Within HSE06, an O vacancy with added H near the interface of amorphous SiO2 on amorphous InGaZnO4 (model 2) (5.7 Å into the amorphous SiO2 from interface 1) (remark: one site in one model; the passivant doesn't stay bonded at the defect; its depth differs with its charge; not checked against measurements) is found to have an energy to release H to an interstitial site 5.0 Å into amorphous SiO2, Fermi level at the VBM of amorphous InGaZnO4 of 0.64 eV.